DFT results

formula; case; method; remark; smallest-magnitude principal value of the ⁷³Ge hyperfine tensor [MHz]; ⁷³Ge A-tensor principal component (second largest in magnitude) [MHz]; largest-magnitude principal value of the ⁷³Ge hyperfine tensor [MHz]
germanium (Ge); vanadium in an interstitial position, at the measured lattice, charge +2, spin 3/2, about Td symmetry, nucleus: Ge with 4 Ge at 2.44 to 2.45 Å, 6.19 Å from the atom with the most spin, mean of 12 alike; HSE06; the isotropic part lacks core polarization; -0.57; -0.58; -0.65